DFT results

## IrPd3Ge2Si2 (space group P4mm)
DFT (r2SCAN) results
remark: doubtful: it includes the strain energy of another functional's geometry
heat of formation: -0.42 eV/atom